First-principles data

We ran DFT-r2SCAN on Ca3V2O8 (C2/m) and found that its mean atomic volume is 12.9 Å³ per atom.

We ran DFT-r2SCAN on the (211) facet of Ca<sub>3</sub>OSb (Pm-3m) and found that its surface energy per unit area is 0.36 J m⁻².

When the (010) surface of GaAl3N4 (Pmn21) is calculated with DFT-r2SCAN, the E<sub>vac</sub> − E<sub>VBM</sub> is 5.89 eV.

We ran DFT-r2SCAN on the (001) facet of Hf<sub>9</sub>Mg<sub>6</sub>N<sub>16</sub> (C2/m) and found that its surface energy per unit area is 1.39 J m⁻².